Simulation summary

r2SCAN+rVV10 gives the etch step *GaF3 + *O + HF(g) + H2O(g) → *GaF3-F + *O-H + H2O(g) (HF splitting its H-F bond over GaF3 and O, with H2O as the proton's relay) on β-Ga2O3(010) covered by 2.9 terminal F and 8.7 bridging F atoms per nm² (simulation box with 1.37 nm² in-plane area) (remark: not checked against measurements; a barrierless path may exist; a higher saddle may lie on the way; the product is barely a minimum; the saddle covers only a later part of the step; the saddle covers only part of the step; the surface is metastable, as it has a lower form) a reverse barrier from the adsorbed products of 0.01 eV.
r2SCAN+rVV10 gives the reaction PH3(g) → PH2* + H* (dissociative adsorption) at the two atoms of one dimer (bare As and bare As) on clean AlAs(001)-c(4×4)β (the dimer is the middle one of its block, 1.28 nm² cell) (remark: this method missed its lab check on barriers; other bonds change too) a reverse activation energy of 0.57 eV.
r2SCAN+rVV10 predicts that an O vacancy near the interface of SiO2 on Si0.5Ge0.5(001) strained to Si (2.0 Å into the amorphous SiO2 from interface 1, total charge 0, reaction: Si-Si + HF → Si-F + H-Si) (remark: one path at one site in one model; an end point may not be fully relaxed; more than one step, with one saddle converged; the path dips below its end; the products have a lower arrangement; not checked against measurements) has a reverse activation energy of 1.65 eV.
rev-vdW-DF2//r2SCAN+rVV10 predicts that the etch step (*N)2(*NH)SiF + HCl(g) → (*N)(*NH)SiClF + *NH (HCl breaking the Si-N back bond (to *N)) on Si3N4(0001) (β phase) covered by NH2 at 6.0 per nm² and NH at 6.0 per nm² (periodic surface cell, 1.50 nm² in area) (remark: r2SCAN+rVV10 missed its lab check on barriers; a higher saddle may lie on the way; the saddle covers only a later part of the step; the saddle covers only part of the step) has a reverse activation energy of 0.27 eV.
r2SCAN predicts that a regular Si-Si bond near the SiO2/Si(001) interface (model 3) (1.6 Å into the Si from interface 1, total charge 0, reaction: Si-Si + H2S → Si-SH + H-Si) (remark: one path at one site in one model; an end point may not be fully relaxed; more than one step, with one saddle converged; the products have a lower arrangement; not checked against measurements) has a reverse activation energy of 0.98 eV.
r2SCAN+rVV10 predicts that the reaction O-Mn(EtCp)* + NH3 → O-Mn(NH2)* + EtCpH (co-reactant's ligand exchange; following O-H* + Mn(EtCp)2 → O-Mn(EtCp)* + EtCpH; the grafted Mn is bonded to one O and one OH of the surface) on hydroxylated α-cristobalite SiO2(101) with 4.9 single silanols per nm² (slab model with a 1.63 nm² lateral cell) (remark: this method missed its lab check on barriers; a lower path may exist; other bonds change too) has a reverse barrier from the adsorbed products of 1.48 eV.
r2SCAN predicts that an O vacancy in the interfacial region between Al2O3 and the As-terminated GaAs(001) substrate (2.5 Å into the amorphous Al2O3 from interface 1, the upper As-terminated (001) face of GaAs against Al2O3, total charge +1, reaction: H in the O vacancy → the vacancy + H on a nearby anion) (remark: one path at one site in one model; the products have a lower arrangement; not checked against measurements) has a reverse activation energy of 0.58 eV and an energy change of the reaction (products minus reactants) of 1.57 eV.
HSE06 gives a Ge dangling bond with two Ge and one Si back-bond near the SiO2/Si0.25Ge0.75(001) interface, the Si0.25Ge0.75 relaxed (0.5 Å into the Si0.25Ge0.75 from interface 2, total charge 0, reaction: Ge• + NH3 → Ge-NH2 + H) (remark: one path at one site in one model; the bonds that change differ from those named; the released atom ends up bonded, not free; an end point may not be fully relaxed; not checked against measurements) a reverse activation energy of 0.46 eV.
r2SCAN+rVV10 predicts that a Si dangling bond backed by three C near the nitrided SiO2/4H-SiC interface on the polar faces (0.7 Å into the 4H-SiC from interface 1, the Si face, (0001), of 4H-SiC against nitrided SiO2, total charge 0, reaction: Si-H + HF → Si-F + H2) (remark: one path at one site in one model; the products have a lower arrangement; not checked against measurements) has a reverse activation energy of 2.61 eV and an energy change of the reaction (products minus reactants) of -0.95 eV.
HSE06-D3(BJ)//r2SCAN+rVV10 predicts that the etch step Cl(g) → Cl (on its neighbour Si), with none of the surface's bonds parted (the first reaction of Cl• near the Si-Si back bond of (*Ge)(*GeCl)(*Si)SiCl) on Cl-terminated Si0.5Ge0.5(100)-(2×1) surface with one Cl per dimer atom (periodic surface cell, 1.22 nm² in area) (remark: this method missed its lab check on barriers; another bond may react more easily; its electronic state is in doubt; one random arrangement of the alloy; semilocal DFT tends to lower or remove radicals' barriers; the etchant has already bound at the start; the saddle covers only part of the step; the saddle may be that of another motion) has a reverse activation energy of 0.04 eV.
ωB97M-V//r2SCAN+rVV10 with a CCSD(T) cluster correction gives the reaction O-H* + SiH3(NiPr2) → O-SiH3* + HNiPr2 (first ligand exchange) on OH-terminated 4H-SiC(0001) (one OH per surface Si) (slab model with a 0.98 nm² lateral cell) (remark: r2SCAN+rVV10 missed its lab check on barriers; a higher saddle may lie on the way; a lower path may exist; on the hexagonally stacked one of this polytype's two terraces; the by-product is still bonded) a reverse barrier from the adsorbed products of 0.46 eV.
r2SCAN+rVV10 gives the reaction Cu(acac)2 → Cu(acac)* + acac* (dissociative adsorption) on adsorbate-free Rh(111) (slab model with a 0.99 nm² lateral cell) (remark: this method missed its lab check on barriers; a higher saddle may lie on the way; crowded by its periodic images; r2SCAN+rVV10's magnetism here may be an artefact; the saddle covers only a later part of the step; the saddle covers only part of the step) a reverse activation energy of 0.61 eV.
rev-vdW-DF2//r2SCAN+rVV10 gives the reaction WF6 → WF5* + F* (dissociative adsorption) on adsorbate-free Au(111) (slab model with a 1.16 nm² lateral cell) (remark: r2SCAN+rVV10 missed its lab check on barriers; a structure isn't fully relaxed) a reverse activation energy of 0.07 eV.
r2SCAN+rVV10 gives the etch step *Hf + *OH + HF(g) + NH3(g) → *Hf-F + H2O(g) + NH3(g) (HF turning OH into H2O, with NH3 as the proton's relay) on hydroxyl-terminated monoclinic-phase HfO2(001) carrying 7.6 bridging OH groups per nm² (periodic surface cell, 1.06 nm² in area) (remark: not checked against measurements; a barrierless path may exist; a higher saddle may lie on the way; the product is barely a minimum; the saddle covers only a later part of the step; the saddle covers only part of the step) a reverse barrier from the adsorbed products of 0.01 eV.
HSE06-D3(BJ)//r2SCAN+rVV10 gives the etch step (*NH)2(*O)Si(OH) + HF(g) + NH3(g) → (*NH)2(*O)SiF + H2O(g) + NH3(g) (HF replacing OH, with NH3 as the proton's relay) on amorphous Si2N2O with 1.7 NH2, 3.4 OH and 3.4 NH per nm² (at the Si that starts bonded to O at 1.62, O at 1.66, N at 1.70 and N at 1.73 Å, whose 1.62 Å bond breaks, 1.18 nm² cell) (remark: r2SCAN+rVV10 missed its lab check on barriers; a higher saddle may lie on the way; its edge-sharing tetrahedra may be unusually reactive; one patch of a glass that a learned potential made; one site of one small amorphous model; the saddle covers only a later part of the step; the saddle covers only part of the step; the surface is metastable, as it has a lower form) a reverse barrier from the adsorbed products of 0.74 eV.
RPBE//r2SCAN+rVV10 predicts that the reaction ZrCp(NMe2)3 → Zr(C5H5)(NMe2)2* + NMe2* (dissociative adsorption) on bare wz-ZnO(10-10) surface (slab model with a 1.34 nm² lateral cell) (remark: r2SCAN+rVV10 missed its lab check on barriers; a higher saddle may lie on the way; a lower path may exist; crowded by its periodic images; the saddle covers only a later part of the step; the saddle covers only part of the step) has a reverse activation energy of 0.72 eV.